DFT results

r2SCAN+rVV10 gives the reaction O-H* + MoCl5 → O-MoCl4* + HCl on hydroxylated (0001) face of hexagonal La2O3 at an areal OH density of 10.0 nm⁻² (1.20 nm² of surface per supercell) (remark: the saddle covers only an earlier part of the step; the saddle covers only part of the step; the saddle may be that of another motion; the slab has a lower form; the surface has many forms, and lower ones may exist) a q_Bader of the reacting Mo atom at the transition state of 2.21 e and a q_Bader of the reacting Cl atom at the transition state of -0.77 e.

transition-state theory on r2SCAN+rVV10 predicts that dicarbonyl(methylcyclopentadienyl)(nitrosyl)molybdenum adsorbed on a full inhibitor layer of acetic acid (bound by AcOH + OH* → C2H3O2* + H2O; 3.4 per nm²) on amorphous SiO2 with 4.1 OH per nm² (1.45 nm² cell, gas at 10 Pa) (remark: not checked against measurements; one patch of a glass that a learned potential made; the slab has a lower form; with estimated vibrations) has a lg θ_eq for molecular adsorption at 250 °C, with no reactions considered of -7.8.

transition-state theory on r2SCAN+rVV10 gives the reaction O-[C3H9Si]* + Ru(EtCp)2 → O-Ru(EtCp)* + [C3H9Si]EtCp (Ru(EtCp)2 = bis(ethylcyclopentadienyl)ruthenium) at a full inhibitor layer of (dimethylamino)trimethylsilane (bound by SiMe3(NMe2) + H* → SiC3H9* + C2H7N; 2.3 per nm²) on hydroxylated rutile SnO2(110), with 4.7 terminal OH and 4.7 bridging OH per nm² (1.29 nm² cell, gas at 10 Pa) (remark: not checked against measurements; from a constrained structure, not a true saddle; sensitive to the slab's thickness; the final products' energy is unknown; with estimated vibrations) a common logarithm of the net per-site reaction rate in s⁻¹ at 150 °C, competition from other reactions ignored of -64.6, a common logarithm of the net per-site reaction rate in s⁻¹ at 250 °C, competition from other reactions ignored of -52.3 and a common logarithm of the net per-site reaction rate in s⁻¹ at 350 °C, competition from other reactions ignored of -43.9.

r2SCAN+rVV10 predicts that tricarbonyl(trimethylenemethane)ruthenium adsorbed on a full inhibitor layer of (dimethylamino)dimethyl(3,3,3-trifluoropropyl)silane (bound by SiMe2(C2H4CF3)(NMe2) → SiC7H15NF3* + ½ H2; 1.9 per nm²), less one molecule per cell, on clean Ru(0001) (1.57 nm² of surface per supercell) (remark: not checked against measurements) has an energy change on adsorption of the intact molecule (negative if bound) of -1.28 eV.

transition-state theory on rev-vdW-DF2//r2SCAN+rVV10 gives the reaction MoO2Cl2 → MoO2Cl* + Cl* at a full inhibitor layer of hexafluoroacetylacetone (enol) (bound by Hhfac → C5HO2F6* + ½ H2; 2.8 per nm²), less one molecule per cell, on pristine TiN(100) (1.78 nm² periodic slab, gas held at 10 Pa) (remark: not checked against measurements; its electronic state is in doubt; the product can fall back, so it assumes a further step that takes 1 s; with estimated vibrations) a common logarithm of the net per-site reaction rate in s⁻¹ at 250 °C, competition from other reactions ignored of -4.5, a common logarithm of the net per-site reaction rate in s⁻¹ at 400 °C, competition from other reactions ignored of -3.3 and a common logarithm of the net per-site reaction rate in s⁻¹ at 550 °C, competition from other reactions ignored of -4.1.

transition-state theory on r2SCAN+rVV10 predicts that the reaction Ru(tmm)(CO)3 → Ru(tmm)(CO)2* + CO (Ru(tmm)(CO)3 = tricarbonyl(trimethylenemethane)ruthenium) on bare amorphous HfO2 substrate (1.19 nm² periodic slab, gas held at 10 Pa) (remark: this method missed its lab check on sticking probabilities; one patch of a glass that a learned potential made; the adsorbed molecule has a nearly broken bond) has a common logarithm of the net per-site reaction rate in s⁻¹ at 150 °C, competition from other reactions ignored of -3.4, a common logarithm of the net per-site reaction rate in s⁻¹ at 250 °C, competition from other reactions ignored of -2.8, a common logarithm of the net per-site reaction rate in s⁻¹ at 350 °C, competition from other reactions ignored of -2.5 and a common logarithm of the net per-site reaction rate in s⁻¹ at 450 °C, competition from other reactions ignored of -2.2.

transition-state theory on rev-vdW-DF2//r2SCAN+rVV10 predicts that the reaction O-H* + Mo(NMe2)4 → O-Mo(NMe2)3* + HNMe2 (Mo(NMe2)4 = tetrakis(dimethylamido)molybdenum) on OH-terminated a-WO3 (4.1 OH/nm²) as a model for tungsten native oxide (1.46 nm² periodic slab, gas held at 10 Pa) (remark: not checked against measurements; one patch of a glass that a learned potential made) has an E_a for desorption of the gaseous product (Arrhenius, 250 °C) of 0.77 eV and a log10 of the rate coefficient for desorption of the gaseous product in s⁻¹ at 250 °C of 11.1.

RPBE//r2SCAN+rVV10 gives the reaction Mn(iPr-amd)2 → Mn(iPr-amd)* + iPr-amd* (Mn(iPr-amd)2 = bis(N,N'-diisopropylacetamidinato)manganese) on clean Cu(111) (1.48 nm² of surface per supercell) (remark: not checked against measurements) a reaction energy before product desorption, relative to the separated reactants of 1.14 eV.

transition-state theory on r2SCAN+rVV10 predicts that the reaction SiC5H14N* → SiC4H12N* + CH* + H* at a full inhibitor layer of (dimethylamino)trimethylsilane (bound by SiMe3(NMe2) → SiC5H14N* + ½ H2; 1.9 per nm²) on clean Ir(111) (1.59 nm² of surface per supercell) (remark: this method missed its lab check on layers' densities and losses; other bonds change too; the products may lie far above their lowest places; with estimated vibrations) has a common logarithm of the rate coefficient for the reverse process (per second) at 250 °C of -2.6.

transition-state theory on rev-vdW-DF2//r2SCAN+rVV10 predicts that the reaction Hf(NMe2)4 → C8H23HfN4* + H* (by C-H scission; Hf(NMe2)4 = tetrakis(dimethylamido)hafnium) at a full inhibitor layer of diethyl disulfide (bound by Et2S2 → 2 C2H5S*; 2.7 per nm²), less one molecule per cell, on bare W(110) (1.48 nm² cell, gas at 10 Pa) (remark: not checked against measurements; an unconfirmed saddle; with estimated vibrations) has an activation energy of the reaction from the adsorbed state, from the local Arrhenius slope at 250 °C of 0.50 eV, a log10(k/s⁻¹) from the adsorbed state at 250 °C of 3.7, a common logarithm of the rate coefficient for the reverse process (per second) at 250 °C of 2.5 and a log10 γ (γ = reaction probability per collision) at 250 °C of -9.0.

transition-state theory on rev-vdW-DF2//r2SCAN+rVV10 predicts that the reaction SiMe3(NMe2) → SiMe3* + NMe2* (SiMe3(NMe2) = (dimethylamino)trimethylsilane) on bare β-Mo2N(001) (1.44 nm² periodic slab, gas held at 10 Pa) (remark: this method missed its lab check on sticking probabilities; its electronic state is in doubt; r2SCAN+rVV10's magnetism here may be an artefact; the path was followed in a higher electronic state; the product can fall back, so it assumes a further step that takes 1 s; the slab has a lower form; with estimated vibrations) has a common logarithm of the net per-site reaction rate in s⁻¹ at 150 °C, competition from other reactions ignored of -0.8, a common logarithm of the net per-site reaction rate in s⁻¹ at 250 °C, competition from other reactions ignored of -3.5, a common logarithm of the net per-site reaction rate in s⁻¹ at 350 °C, competition from other reactions ignored of -5.5 and a common logarithm of the net per-site reaction rate in s⁻¹ at 450 °C, competition from other reactions ignored of -7.0.

rev-vdW-DF2//r2SCAN+rVV10 gives the reaction Ru(EtCp)(dmpd) → Ru(EtCp)* + dmpd* (Ru(EtCp)(dmpd) = (2,4-dimethylpentadienyl)(ethylcyclopentadienyl)ruthenium) on bare TaN(100) (cubic, distorted) (1.54 nm² of surface per supercell) (remark: not checked against measurements; its electronic state is in doubt; the ideal slab's distortion is peculiar to this cell) a reaction energy before product desorption, relative to the separated reactants of -3.18 eV.

HSE06-D3(BJ)//r2SCAN+rVV10 predicts that H2 adsorbed on amorphous Al2O3 with 7.2 OH per nm², carrying the product of Mo(MeCp)(CO)2(NO) → Mo(MeCp)(CO)(NO)* + CO (1.11 nm² of surface per supercell) (remark: not checked against measurements; one patch of a glass that a learned potential made; the slab has a lower form) has an energy change on adsorption of the intact molecule (negative if bound) of -0.13 eV.

transition-state theory on r2SCAN+rVV10 gives the reaction O-H* + MoO2Cl2 → O-MoO2Cl* + HCl at a full inhibitor layer of 3-hexyne (bound by hexyne + H* → C6H11*; 2.8 per nm²), less one molecule per cell, on wurtzite-type CoO(0001) surface with a bridging OH coverage of 5.7 nm⁻² (model of the native oxide of Co) (1.40 nm² periodic slab, gas held at 10 Pa) (remark: not checked against measurements; other bonds change too; with estimated vibrations) a common logarithm of the net per-site reaction rate in s⁻¹ at 250 °C, competition from other reactions ignored of 4.2, a common logarithm of the net per-site reaction rate in s⁻¹ at 400 °C, competition from other reactions ignored of 4.2 and a common logarithm of the net per-site reaction rate in s⁻¹ at 550 °C, competition from other reactions ignored of 4.1.

transition-state theory on rev-vdW-DF2//r2SCAN+rVV10 gives the reaction O-H* + Hf(NMe2)4 → O-Hf(NMe2)3* + HNMe2 (Hf(NMe2)4 = tetrakis(dimethylamido)hafnium) at a full inhibitor layer of aniline (bound by aniline + OH* → C6H6N* + H2O; 4.9 per nm²), less one molecule per cell, on wurtzite-phase ZnO(0001) hydroxylated to a coverage of 5.6 bridge-bonded OH per nm² (1.44 nm² periodic slab, gas held at 10 Pa) (remark: not checked against measurements; from a constrained structure, not a true saddle; its electronic state is in doubt; the final products' energy is unknown; the polar slab has an unscreened field; with estimated vibrations) a common logarithm of the net per-site reaction rate in s⁻¹ at 150 °C, competition from other reactions ignored of -47.9, a common logarithm of the net per-site reaction rate in s⁻¹ at 250 °C, competition from other reactions ignored of -40.2 and a common logarithm of the net per-site reaction rate in s⁻¹ at 350 °C, competition from other reactions ignored of -35.0.

transition-state theory on rev-vdW-DF2//r2SCAN+rVV10 gives the reaction MoF6 → MoF4* + F* + F* at a full inhibitor layer of acetylacetone (enol) (bound by Hacac → C5H7O2* + ½ H2; 3.3 per nm²) on clean Mo(110) (1.54 nm² periodic slab, gas held at 10 Pa) (remark: not checked against measurements; each molecule is taken to wait as the bound ion; the adsorbed precursor is ionized, so this holds only at about one per cell; the inhibitors move aside, over an unknown barrier; with estimated vibrations) an activation energy of the reaction from the adsorbed state, from the local Arrhenius slope at 400 °C of 1.17 eV, a log10(k/s⁻¹) from the adsorbed state at 400 °C of 3.6 and a log₁₀ of the forward reaction rate per surface site (s⁻¹) at 400 °C, back reaction ignored of 1.7.

transition-state theory on r2SCAN+rVV10 predicts that the reaction HfCl4 → HfCl3* + Cl* at a full inhibitor layer of pyridine (bound by pyridine → pyridine*; 1.9 per nm²) on disordered RuO2 layer on Ru(0001), with 3.8 OH per nm² (a model of ruthenium's native oxide) (1.57 nm² cell, gas at 10 Pa) (remark: not checked against measurements; an upper limit; one patch of a glass that a learned potential made; the reference layer relaxed to a lower form; with estimated vibrations) has a log10 γ (γ = reaction probability per collision) at 250 °C of 0.0.

transition-state theory on rev-vdW-DF2//r2SCAN+rVV10 (no better than guessing on published processes) predicts that the initial uptake of MoO2Cl2 with no inhibitor on bare Mo(110) versus hydroxylated hexagonal La2O3(0001), with 10.0 OH per nm² (precursor partial pressure 10 Pa) (remark: this method missed its lab check on sticking probabilities; first steps on ideal surfaces, not a film's selectivity; the slab has a lower form; this approach missed its lab check on selectivity; uptake on La2O3 may be too high; uptake on Mo(110) may be too high) has a log10 of the Mo(110)/La2O3 uptake rate ratio at 250 °C of 0.0 and a log10 of the Mo(110)/La2O3 uptake rate ratio at 400 °C of 0.0.